First-principles data

When the gas-phase ligand exchange Ru(Me-amd)2(CO)2 + BCl3 → Ru(Me-amd)Cl(CO)2 + BCl2N(C(CH3)(NCH3))(CH3) (Me-amd: N,N'-dimethylacetamidinate) is calculated with transition-state theory with Eckart tunneling on PBE0-D3(BJ)//ωB97X-D3(BJ) (remark: not checked against measurements; overstated, as the saddle lies below the reactants), the log10 of the bimolecular rate constant in cm³/(molecule·s) at 100 °C (high-pressure limit) is -14.0, the log10 of the bimolecular rate constant in cm³/(molecule·s) at 200 °C (high-pressure limit) is -14.5, the log10 of the bimolecular rate constant in cm³/(molecule·s) at 300 °C (high-pressure limit) is -14.7 and the log10 of the bimolecular rate constant in cm³/(molecule·s) at 400 °C (high-pressure limit) is -14.8.
We ran transition-state theory with Eckart tunneling on PW6B95-D3(BJ)//ωB97X-D3(BJ) on the protolytic elimination of CH$_4$ from SiH(CH$_3$)$_3$ + CH$_3$CH$_2$OH to form SiH(CH$_3$)$_2$(OCH$_2$CH$_3$) in the gas phase (remark: the same calculation in ωB97M-V missed its lab check on rates) and found that its log10 of the bimolecular rate constant in cm³/(molecule·s) at 100 °C (high-pressure limit) is -38.6, its log10 of the bimolecular rate constant in cm³/(molecule·s) at 200 °C (high-pressure limit) is -33.6, its log10 of the bimolecular rate constant in cm³/(molecule·s) at 300 °C (high-pressure limit) is -30.3 and its log10 of the bimolecular rate constant in cm³/(molecule·s) at 400 °C (high-pressure limit) is -27.9.
We ran transition-state theory with Eckart tunneling on r2SCAN-D4//ωB97X-D3(BJ) on the gas-phase oxidative addition Rh(EtCp) + HF → RhH(EtCp)F (remark: the same calculation in ωB97M-V missed its lab check on rates; needs a change of spin, so may be far slower; another path, which needs no crossing of spins, may set the rate; may be far slower at low pressure) and found that its log10 of the singlet-channel high-pressure limiting rate coefficient in cm³ molecule⁻¹ s⁻¹ at 100 °C is -10.3, its log10 of the singlet-channel high-pressure limiting rate coefficient in cm³ molecule⁻¹ s⁻¹ at 200 °C is -11.0, its log10 of the singlet-channel high-pressure limiting rate coefficient in cm³ molecule⁻¹ s⁻¹ at 300 °C is -11.4 and its log10 of the singlet-channel high-pressure limiting rate coefficient in cm³ molecule⁻¹ s⁻¹ at 400 °C is -11.7.
We ran transition-state theory with Eckart tunneling on PW6B95-D3(BJ)//ωB97X-D3(BJ) (ωB97X-V for some structures) on the gas-phase oxidative addition Ru(cymene) + CH3OH → RuH(cymene)(CH3O) (cymene: p-cymene) (remark: the same calculation in ωB97M-V missed its lab check on rates; needs a change of spin, so may be far slower; another path, which needs no crossing of spins, may set the rate; may be far slower at low pressure) and found that its log10 of the singlet-channel high-pressure limiting rate coefficient in cm³ molecule⁻¹ s⁻¹ at 100 °C is -15.3, its log10 of the singlet-channel high-pressure limiting rate coefficient in cm³ molecule⁻¹ s⁻¹ at 200 °C is -15.4, its log10 of the singlet-channel high-pressure limiting rate coefficient in cm³ molecule⁻¹ s⁻¹ at 300 °C is -15.5 and its log10 of the singlet-channel high-pressure limiting rate coefficient in cm³ molecule⁻¹ s⁻¹ at 400 °C is -15.5.
When the gas-phase elimination of Hacac (enol acetylacetone) from Ir(acac)(CO)$_2$ + PH$_3$, forming Ir(PH$_2$)(CO)$_2$ (Hacac: acetylacetone (enol), acac: acetylacetonate) is calculated with transition-state theory with Eckart tunneling on r2SCAN-D4//ωB97X-D3(BJ) (remark: the same calculation in ωB97M-V missed its lab check on rates; in ωB97M-V at 300 °C it's limited by the products' separation, so only an upper bound), the log10 of the bimolecular rate constant in cm³/(molecule·s) at 100 °C (high-pressure limit) is -26.0, the log10 of the bimolecular rate constant in cm³/(molecule·s) at 200 °C (high-pressure limit) is -22.0, the log10 of the bimolecular rate constant in cm³/(molecule·s) at 300 °C (high-pressure limit) is -19.3 and the log10 of the bimolecular rate constant in cm³/(molecule·s) at 400 °C (high-pressure limit) is -17.5.
When the protolytic elimination of HBr from MoBr$_4$ + CH$_3$OH to form Mo(CH$_3$O)Br$_3$ in the gas phase is calculated with transition-state theory with Eckart tunneling on r2SCAN-D4//ωB97X-D3(BJ) (remark: the same calculation in ωB97M-V missed its lab check on rates), the log10 of the bimolecular rate constant in cm³/(molecule·s) at 100 °C (high-pressure limit) is -14.9, the log10 of the bimolecular rate constant in cm³/(molecule·s) at 200 °C (high-pressure limit) is -14.6, the log10 of the bimolecular rate constant in cm³/(molecule·s) at 300 °C (high-pressure limit) is -14.4 and the log10 of the bimolecular rate constant in cm³/(molecule·s) at 400 °C (high-pressure limit) is -14.2.
We ran transition-state theory with Eckart tunneling on ωB97M-V//ωB97X-D3(BJ) on the gas-phase abstraction MoH2Cp2 + F → MoHCp2 + HF (remark: not checked against measurements; in ωB97M-V at 300 °C it's limited by collisions, so only an upper bound; overstated, as the saddle lies below the reactants) and found that its log10 of the bimolecular rate constant in cm³/(molecule·s) at 100 °C (high-pressure limit) is -9.3, its log10 of the bimolecular rate constant in cm³/(molecule·s) at 200 °C (high-pressure limit) is -9.2, its log10 of the bimolecular rate constant in cm³/(molecule·s) at 300 °C (high-pressure limit) is -9.2 and its log10 of the bimolecular rate constant in cm³/(molecule·s) at 400 °C (high-pressure limit) is -9.1.
When the reaction MoOCl$_3$(g) + Si$_2$Cl$_6$(g) → MoO(SiCl$_3$)Cl$_2$(g) + SiCl$_4$(g) is calculated with transition-state theory with Eckart tunneling on ωB97M-V//ωB97X-D3(BJ) (remark: not checked against measurements), the log10 of the bimolecular rate constant in cm³/(molecule·s) at 100 °C (high-pressure limit) is -40.7, the log10 of the bimolecular rate constant in cm³/(molecule·s) at 200 °C (high-pressure limit) is -35.6, the log10 of the bimolecular rate constant in cm³/(molecule·s) at 300 °C (high-pressure limit) is -32.2 and the log10 of the bimolecular rate constant in cm³/(molecule·s) at 400 °C (high-pressure limit) is -29.8.
We ran transition-state theory with Eckart tunneling on PBE0-D3(BJ)//ωB97X-D3(BJ) on the gas-phase ligand exchange SiH(CH3)3 + Si(CH3)3(N(CH3)2) → SiH(CH3)2(N(CH3)2) + Si(CH3)4 (remark: not checked against measurements) and found that its log10 of the bimolecular rate constant in cm³/(molecule·s) at 100 °C (high-pressure limit) is -49.8, its log10 of the bimolecular rate constant in cm³/(molecule·s) at 200 °C (high-pressure limit) is -43.0, its log10 of the bimolecular rate constant in cm³/(molecule·s) at 300 °C (high-pressure limit) is -38.5 and its log10 of the bimolecular rate constant in cm³/(molecule·s) at 400 °C (high-pressure limit) is -35.3.
When the gas-phase reaction MoCp2 + SiH3NHSiH3 → MoH(N(SiH3)2)Cp2 (second reactant: a molecular model of an imide bridge; surface modeled: silicon nitride) is calculated with transition-state theory with Eckart tunneling on ωB97M-V//ωB97X-D3(BJ) (remark: not checked against measurements; needs a change of spin, so may be far slower; another path, which needs no crossing of spins, may set the rate), the log10 of the singlet-channel high-pressure limiting rate coefficient in cm³ molecule⁻¹ s⁻¹ at 100 °C is -23.9, the log10 of the singlet-channel high-pressure limiting rate coefficient in cm³ molecule⁻¹ s⁻¹ at 200 °C is -22.3, the log10 of the singlet-channel high-pressure limiting rate coefficient in cm³ molecule⁻¹ s⁻¹ at 300 °C is -21.2 and the log10 of the singlet-channel high-pressure limiting rate coefficient in cm³ molecule⁻¹ s⁻¹ at 400 °C is -20.3.
We ran transition-state theory with Eckart tunneling on PW6B95-D3(BJ)//ωB97X-D3(BJ) on the gas-phase reaction MoCp2 + Si(OH)(CH3)(OSiH3)2 → MoH(OSi(CH3)(OSiH3)2)Cp2 (second reactant: a molecular model of a silanol beside a methyl; surface modeled: a low-k organosilicate) (remark: not checked against measurements; needs a change of spin, so may be far slower; another path, which needs no crossing of spins, may set the rate) and found that its log10 of the singlet-channel high-pressure limiting rate coefficient in cm³ molecule⁻¹ s⁻¹ at 100 °C is -18.7, its log10 of the singlet-channel high-pressure limiting rate coefficient in cm³ molecule⁻¹ s⁻¹ at 200 °C is -18.5, its log10 of the singlet-channel high-pressure limiting rate coefficient in cm³ molecule⁻¹ s⁻¹ at 300 °C is -18.3 and its log10 of the singlet-channel high-pressure limiting rate coefficient in cm³ molecule⁻¹ s⁻¹ at 400 °C is -18.1.
We ran transition-state theory with Eckart tunneling on ωB97M-V//ωB97X-D3(BJ) on the protolytic elimination of HCl from Ti(CH$_3$O)$_2$Cl$_2$ + CH$_3$OH to form Ti(CH$_3$O)$_3$Cl in the gas phase (remark: this method missed its lab check on rates) and found that its log10 of the bimolecular rate constant in cm³/(molecule·s) at 100 °C (high-pressure limit) is -16.4, its log10 of the bimolecular rate constant in cm³/(molecule·s) at 200 °C (high-pressure limit) is -16.0, its log10 of the bimolecular rate constant in cm³/(molecule·s) at 300 °C (high-pressure limit) is -15.7 and its log10 of the bimolecular rate constant in cm³/(molecule·s) at 400 °C (high-pressure limit) is -15.5.
We ran transition-state theory with Eckart tunneling on PW6B95-D3(BJ)//ωB97X-D3(BJ) on the gas-phase abstraction TaF5 + GeH3 → TaF4 + GeH3F (remark: not checked against measurements; strong spin-orbit coupling is left out) and found that its log10 of the bimolecular rate constant in cm³/(molecule·s) at 100 °C (high-pressure limit) is -17.9, its log10 of the bimolecular rate constant in cm³/(molecule·s) at 200 °C (high-pressure limit) is -16.9, its log10 of the bimolecular rate constant in cm³/(molecule·s) at 300 °C (high-pressure limit) is -16.2 and its log10 of the bimolecular rate constant in cm³/(molecule·s) at 400 °C (high-pressure limit) is -15.8.
We ran transition-state theory with Eckart tunneling on r2SCAN-D4//ωB97X-D3(BJ) on the gas-phase abstraction Nb((CH3)3CN)(N(CH3)2)3 + CH3 → Nb((CH3)3CN)(CH3NCH2)(N(CH3)2)2 + CH4 (remark: not checked against measurements) and found that its log10 of the bimolecular rate constant in cm³/(molecule·s) at 100 °C (high-pressure limit) is -14.8, its log10 of the bimolecular rate constant in cm³/(molecule·s) at 200 °C (high-pressure limit) is -14.4, its log10 of the bimolecular rate constant in cm³/(molecule·s) at 300 °C (high-pressure limit) is -14.1 and its log10 of the bimolecular rate constant in cm³/(molecule·s) at 400 °C (high-pressure limit) is -13.9.
When the gas-phase ligand-exchange reaction SiHCl$_3$ + SnCl$_4$ → SiCl$_4$ + SnHCl$_3$ is calculated with transition-state theory with Eckart tunneling on ωB97M-V//ωB97X-D3(BJ) (remark: not checked against measurements), the log10 of the bimolecular rate constant in cm³/(molecule·s) at 100 °C (high-pressure limit) is -36.0, the log10 of the bimolecular rate constant in cm³/(molecule·s) at 200 °C (high-pressure limit) is -31.6, the log10 of the bimolecular rate constant in cm³/(molecule·s) at 300 °C (high-pressure limit) is -28.7 and the log10 of the bimolecular rate constant in cm³/(molecule·s) at 400 °C (high-pressure limit) is -26.6.
When the protolytic elimination of CH$_4$ from Sn(CH$_3$)$_4$ + HCl to form Sn(CH$_3$)$_3$Cl in the gas phase is calculated with transition-state theory with Eckart tunneling on CCSD(T)//ωB97X-D3(BJ) (remark: the same calculation in ωB97M-V missed its lab check on rates; its basis overbinds saddles with such heavy atoms, so the barrier is probably too low), the log10 of the bimolecular rate constant in cm³/(molecule·s) at 100 °C (high-pressure limit) is -25.9, the log10 of the bimolecular rate constant in cm³/(molecule·s) at 200 °C (high-pressure limit) is -23.1, the log10 of the bimolecular rate constant in cm³/(molecule·s) at 300 °C (high-pressure limit) is -21.3 and the log10 of the bimolecular rate constant in cm³/(molecule·s) at 400 °C (high-pressure limit) is -19.9.
When the protolysis WO2Cl2 + (CH3)2NNH2 → WO2(CH3N(CH3)NH)Cl + HCl (gas phase) is calculated with transition-state theory with Eckart tunneling on PBE0-D3(BJ)//ωB97X-D3(BJ) (remark: the same calculation in ωB97M-V missed its lab check on rates), the log10 of the bimolecular rate constant in cm³/(molecule·s) at 100 °C (high-pressure limit) is -16.3, the log10 of the bimolecular rate constant in cm³/(molecule·s) at 200 °C (high-pressure limit) is -16.1, the log10 of the bimolecular rate constant in cm³/(molecule·s) at 300 °C (high-pressure limit) is -16.0 and the log10 of the bimolecular rate constant in cm³/(molecule·s) at 400 °C (high-pressure limit) is -15.9.
We ran transition-state theory with Eckart tunneling on CCSD(T)//ωB97X-D3(BJ) on the protolytic elimination of HF from Ir(OH)$_3$F$_3$ + H$_2$O to form Ir(OH)$_4$F$_2$ in the gas phase (remark: the same calculation in ωB97M-V missed its lab check on rates; strong spin-orbit coupling is left out; its basis overbinds saddles with such heavy atoms, so the barrier is probably too low) and found that its log10 of the bimolecular rate constant in cm³/(molecule·s) at 100 °C (high-pressure limit) is -35.5, its log10 of the bimolecular rate constant in cm³/(molecule·s) at 200 °C (high-pressure limit) is -30.7, its log10 of the bimolecular rate constant in cm³/(molecule·s) at 300 °C (high-pressure limit) is -27.6 and its log10 of the bimolecular rate constant in cm³/(molecule·s) at 400 °C (high-pressure limit) is -25.4.
We ran transition-state theory with Eckart tunneling on ωB97M-V//ωB97X-D3(BJ) on the abstraction MoO$_2$F$_2$(g) + SiCl$_3$(g) → MoO$_2$F(g) + SiCl$_3$F(g) (remark: not checked against measurements; overstated, as the saddle lies below the reactants) and found that its log10 of the bimolecular rate constant in cm³/(molecule·s) at 100 °C (high-pressure limit) is -15.8, its log10 of the bimolecular rate constant in cm³/(molecule·s) at 200 °C (high-pressure limit) is -15.7, its log10 of the bimolecular rate constant in cm³/(molecule·s) at 300 °C (high-pressure limit) is -15.6 and its log10 of the bimolecular rate constant in cm³/(molecule·s) at 400 °C (high-pressure limit) is -15.5.
We ran transition-state theory with Eckart tunneling on ωB97M-V//ωB97X-D3(BJ) on the gas-phase protolysis TaBr4Cl + HCl → TaBr3Cl2 + HBr (remark: this method missed its lab check on rates) and found that its log10 of the bimolecular rate constant in cm³/(molecule·s) at 100 °C (high-pressure limit) is -16.1, its log10 of the bimolecular rate constant in cm³/(molecule·s) at 200 °C (high-pressure limit) is -15.5, its log10 of the bimolecular rate constant in cm³/(molecule·s) at 300 °C (high-pressure limit) is -15.0 and its log10 of the bimolecular rate constant in cm³/(molecule·s) at 400 °C (high-pressure limit) is -14.7.
When the gas-phase protolysis TaH3Cp2 + HCOOH → TaH3(HCOO)Cp + CpH is calculated with transition-state theory with Eckart tunneling on ωB97M-V//ωB97X-D3(BJ) (remark: this method missed its lab check on rates; part of the path wasn't followed, so the barrier may be higher), the log10 of the bimolecular rate constant in cm³/(molecule·s) at 100 °C (high-pressure limit) is -35.4, the log10 of the bimolecular rate constant in cm³/(molecule·s) at 200 °C (high-pressure limit) is -30.9, the log10 of the bimolecular rate constant in cm³/(molecule·s) at 300 °C (high-pressure limit) is -27.9 and the log10 of the bimolecular rate constant in cm³/(molecule·s) at 400 °C (high-pressure limit) is -25.8.
When the vapor-phase conversion of Pt(CH$_3$)$_2$(CO) into PtH(CH$_3$O)(CH$_3$)$_2$(CO) via CH$_3$OH oxidative addition is calculated with transition-state theory with Eckart tunneling on r2SCAN-D4//ωB97X-D3(BJ) (remark: the same calculation in ωB97M-V missed its lab check on rates; may be far slower at low pressure), the log10 of the bimolecular rate constant in cm³/(molecule·s) at 100 °C (high-pressure limit) is -26.0, the log10 of the bimolecular rate constant in cm³/(molecule·s) at 200 °C (high-pressure limit) is -23.6, the log10 of the bimolecular rate constant in cm³/(molecule·s) at 300 °C (high-pressure limit) is -22.0 and the log10 of the bimolecular rate constant in cm³/(molecule·s) at 400 °C (high-pressure limit) is -20.8.
When the reaction MoI$_4$(g) + SiHCl$_3$(g) → Mo(SiCl$_3$)I$_3$(g) + HI(g) is calculated with transition-state theory with Eckart tunneling on PW6B95-D3(BJ)//ωB97X-D3(BJ) (ωB97X-V for some structures) (remark: not checked against measurements), the log10 of the bimolecular rate constant in cm³/(molecule·s) at 100 °C (high-pressure limit) is -30.5, the log10 of the bimolecular rate constant in cm³/(molecule·s) at 200 °C (high-pressure limit) is -27.1, the log10 of the bimolecular rate constant in cm³/(molecule·s) at 300 °C (high-pressure limit) is -24.9 and the log10 of the bimolecular rate constant in cm³/(molecule·s) at 400 °C (high-pressure limit) is -23.3.
When the protolytic elimination of HCl from SiCl$_4$ + CH$_3$CH$_2$OH to form SiCl$_3$OCH$_2$CH$_3$ in the gas phase is calculated with transition-state theory with Eckart tunneling on CCSD(T)//ωB97X-D3(BJ) (remark: the same calculation in ωB97M-V missed its lab check on rates; part of the path wasn't followed, so the barrier may be higher), the log10 of the bimolecular rate constant in cm³/(molecule·s) at 100 °C (high-pressure limit) is -24.2, the log10 of the bimolecular rate constant in cm³/(molecule·s) at 200 °C (high-pressure limit) is -22.2, the log10 of the bimolecular rate constant in cm³/(molecule·s) at 300 °C (high-pressure limit) is -20.8 and the log10 of the bimolecular rate constant in cm³/(molecule·s) at 400 °C (high-pressure limit) is -19.9.